## stack of MoS2, MoS2 and WS2 (bottom to top) in AbA BcB AbA stacking, bottom-up stacking notation, uppercase anions, strained into a commensurate 1×1 cell
HSE06 on r2SCAN+rVV10 geometries results
remark: not checked against measurements
projected weight of the lowest-energy conduction band state on layer 2 from the bottom: 0.00 %
projected weight of the lowest-energy conduction band state on layer 3 from the bottom: 0.00 %

## stack of α-In2Se3 (fourfold side up), α-In2Se3 (fourfold side down) and α-In2Se3 (fourfold side down) (bottom to top) in AcBbA BcCaB CaAbC stacking, site order: bottom to top, uppercase = anion
r2SCAN+rVV10 results
remark: not checked against measurements; rough, as the gap is nearly or fully closed
projected weight of the lowest-energy conduction band state on layer 2 from the bottom: 53 %
projected weight of the lowest-energy conduction band state on layer 3 from the bottom: 6 %

## stack of MoSe2, MoSe2 and WSe2 (bottom to top) in AbA BcB AbA stacking, bottom-up stacking notation, uppercase anions, strained into a commensurate 1×1 cell
HSE06 on r2SCAN+rVV10 geometries results
remark: not checked against measurements
projected weight of the lowest-energy conduction band state on layer 2 from the bottom: 0.00 %
projected weight of the lowest-energy conduction band state on layer 3 from the bottom: 0.00 %

## 3-layer stack of GaS in AbbA BccB CbbC stacking, site order: bottom to top, uppercase = anion
r2SCAN+rVV10 results
remark: not checked against measurements
projected weight of the lowest-energy conduction band state on layer 2 from the bottom: 55 %
projected weight of the lowest-energy conduction band state on layer 3 from the bottom: 29 %